DFT results

Compound & Space group & Case & Functional & Remark & Result \\
\hline
In$_4$AuNi & P4/mmm & - & HSE06 & - & calculated bandgap 0.0 eV \\
Cu$_3$Mn$_2$Hf & P4/mmm & - & HSE06 & doubtful & formation energy from the elements 0.0 eV per atom \\
V$_2$TiZr$_3$Ge$_4$ & Amm2 & - & PET-MAD-S 1.6 (machine-learned potential) & - & G$_{Hill}$ 80.93 GPa; Young's modulus E in the Hill approximation 200.9 GPa; ν$_{VRH}$ 0.241; polycrystalline longitudinal elastic wave velocity v$_l$ 5.862 km s⁻¹; transverse sound velocity v$_t$ of the polycrystalline aggregate 3.423 km s⁻¹; Θ$_D$ (elastic) 438.2 K \\
MoSiGe & P3$_2$12 & +0.75% biaxial strain in the (11-20) plane & PBEsol & - & mean atomic volume 14 Å^3/atom \\